According to PBEsol, FrLuTe$_2$ [P6$_3$/mmc, No. 194] has a ΔE$_f$ of -1.27 eV/atom.
According to HSE06, InGa2P2Sb [Cm] (remark: doubtful: it includes the strain energy of another functional's geometry) has a ΔE$_f$ of -0.34 eV/atom.
At the HSE06 level, BaSrCa$_2$Zn [P4/mmm, No. 123] (remark: doubtful: it includes the strain energy of another functional's geometry) shows a ΔE$_f$ of 0.00 eV/atom.
At the HSE06 level, SrCa$_3$Li$_2$ [P4mm, No. 99] shows a ΔE$_f$ of 0.01 eV/atom.
According to PBEsol, Cu$_2$Ge$_4$Sb$_5$As [Cm, No. 8] has a ΔE$_f$ of 0.10 eV/atom.
At the LDA level, AgCr$_4$NiS$_8$ [F$\bar{4}$3m, No. 216] (remark: doubtful: it includes the strain energy of another functional's geometry) shows a ΔE$_f$ of -0.64 eV/atom.
At the r2SCAN+rVV10 level, CaLaPtCu [Amm2, No. 38] shows a ΔE$_f$ of -0.65 eV/atom.
At the SCAN level, Ti$_6$PtTe$_2$ [P$\bar{6}$2m, No. 189] shows a ΔE$_f$ of -0.71 eV/atom.